Simulation summary

formula & system & functional & remark & result \\
\hline
N dangling bond bonded to three Al in the Al2O3/Al0.25Ga0.75N(0001) interfacial region & 1.1 Å into the Al0.25Ga0.75N from interface 2, the N face, (000-1), of Al0.25Ga0.75N against Al2O3, total charge 0, reaction: N• + H2 → N-H + H & HISS & one path at one site in one model; the H2 is bound to the site; the released atom ends up bonded, not free; a doubtful saddle; no saddle lies above both ends; not checked against measurements & reverse reaction barrier 0.75 eV \\
Si(100)-(2×1) surface with every surface dimer terminated by one H per atom & etch step (*Si)2(*SiH)SiH + H2O2(g) → (*Si)2SiH(OH) + *SiH(OH) (H2O2 breaking the Si-Si dimer bond), 1.18 nm² supercell & rev-vdW-DF2//r2SCAN+rVV10 & r2SCAN+rVV10 missed its lab check on barriers; a higher saddle may lie on the way; a lower path may exist; other bonds change too; the etchant has already bound at the start; the saddle covers only part of the step; the saddle may be that of another motion & activation energy of the reverse reaction 5.22 eV \\